Simulation summary

When the reaction NH3(g) + CH3* → NH2* + CH4(g) (exchange with a surface group; the molecule's H atom bonds to the surface group's C atom, and the rest of the molecule stays on the surface) at a surface Ga atom on otherwise clean GaN(10-10) at ε∥ = +1.5% (co-adsorbed H on an adjacent N, slab supercell with 1.35 nm² surface area per side) is calculated with r2SCAN+rVV10 (remark: not checked against measurements), the Ea (relative to the adsorbed state) is 1.59 eV, the ETS − E(separated reactants) is -0.05 eV and the Ea,rev (from adsorbed products) is 0.23 eV. When gaseous MoF5(hmds) (name: (bis(trimethylsilyl)amido)pentafluoromolybdenum) is calculated with binary-encounter-Bethe (BEB) theory on G0W0 levels//ωB97X-D3(BJ) (remark: not checked against measurements), the total electron-impact ionization cross section at the peak is 36.0 Å² and the electron energy at the peak of the ionisation cross section is 84 eV. We ran DFT (LDA) on an antiparallel CdCl2/HfSe2 heterobilayer (CdCl2 on top) at the midpoint between the AbC AcB and AbC BaC stackings (atomic planes listed from the bottom, A/B/C for anions, layers strained to share one in-plane unit cell) (remark: not checked against measurements) and found that its total energy minus that of the AbC AcB-stacked structure is 17.44 meV per unit cell, its van der Waals gap (distance between facing atomic planes) is 3.071 Å and its electrostatic potential step Δφ across the slab (vacuum above minus below) is 74.4 mV. When the S_Ge–Si_Ge pair in α-germanium (at the measured lattice, charge +1, spin 1/2, about Cs symmetry, nucleus: Ge with 4 Ge at 2.44 to 2.45 Å, 3.92 Å from the atom with the most spin, mean of 2 alike) is calculated with DD-PBE0 on HSE06 geometries, the spin density integrated over the atom's Voronoi cell is 0.029 electrons. We ran rev-vdW-DF2 on bond cleavage in HCOOH* yielding CHOH* and O* on the (10-15) facet of Ru after preadsorption of 1.8 C5H4Et per nm² (cell cross-section 1.69 nm^2) (remark: this method missed its lab check on clean surfaces' barriers; any barrier to entering the layer is left out) and found that its apparent activation barrier, referenced to the gas-phase reactant is -0.48 eV. When the gas-phase ligand-exchange reaction BBr3 + Al(CH3)2Cl → BBr2Cl + Al(CH3)2Br is calculated with PBE0-D3(BJ)//ωB97X-D3(BJ) (remark: not checked against measurements), the TS enthalpy at 298 K relative to separated reactants (singlet pathway, step 2 of 2) is -32.7 kJ/mol. When H interstitial in 2:3:1 (In:Ga:Zn) amorphous In-Ga-Zn oxide (174-atom cell, configuration 8) is calculated with HISS + transition-state theory with r2SCAN prefactors (remark: a learned potential made the glass; the activation energy is too high, to judge by measurements), the log10 D0 (cm²/s), q = +1, 100–400 °C is -1.0. We ran DFT-r2SCAN on an O atom (bonded to 4 In; 3.06 Å from the defect) at interstitial H (charge +1; as a hydroxyl; nearest metals In at 2.6 Å, In at 2.7 Å, In at 2.7 Å, In at 2.9 Å and In at 2.9 Å) in amorphous-phase In2O3 (remark: such values missed their lab check; a learned potential made the glass) and found that its nuclear quadrupole coupling constant C_Q of ¹⁷O is -2.86 MHz and its electric field gradient asymmetry parameter is 0.75. When the reaction SiCl2F* → SiCl2* + F* on Si-terminated HfSi(210) (axes b < c < a) is calculated with RPBE//rev-vdW-DF2 (remark: not checked against measurements), the energy of reaction with all species adsorbed separately is 0.01 eV. When the Re(C2H5)F5···Al(C2H5)2F product complex formed by gas-phase ligand exchange between ReF6 and Al(C2H5)3 (doublet state) is calculated with ωB97X-D3(BJ), the entropy minus the summed entropies of the isolated reactants, all at 1 bar and 298 K is -198.3 J/(mol K), the F···Al separation in the additional bonding contact between the reactants is 1.84 Å, the F-Al Mayer bond order (extra bond between the reactants) is 0.55, the Hirshfeld charge of the first reactant fragment is -0.17 e and the summed atomic spin populations Σρ_spin of the reactant 1 fragment is 1.01. When CH3C(CH)C(CH)CH3/RuAl(110) with mixed Al/Ru termination is calculated with rev-vdW-DF2, the q_Bader(ads) is -1.29 e, the adsorption-induced work function shift Δφ for a surface area of 1.01 nm² per adsorbate is -0.68 eV and the upper end of the adsorbate's harmonic vibrational spectrum is 3014 cm⁻¹. When transition state 2 of the Si(NH2)(OH)2-NH2 + H2PO4⁻ reaction in water (Si-N cleavage, silicon nitride cluster model) (3 further explicit waters, etchant at 1 mol/L, associative path; at this point: H transfer) is calculated with ωB97M-V/SMD//B3LYP-D4, the Si-N WBO (bond to leaving group) is 0.41, the q_IAO(central Si) is 1.79 e and the leaving-nitrogen IAO charge is -0.76 e.